monolayer of MoS2, with one top S in 16 missing, recoil ejection of S from the surface, topmost S, bonded to 3 Mo atoms of the slab, initial velocity along the outward normal, 1.40 nm² supercell, T = 0 K; r2SCAN; mean length of its S-Mo bonds to the surface (before the kick): 2.41 Å; q(S) of the kicked atom (Bader partitioning, before recoil): -0.57 e; mean partial charge from Bader analysis on the molybdenum attached to it before momentum transfer: 1.13 e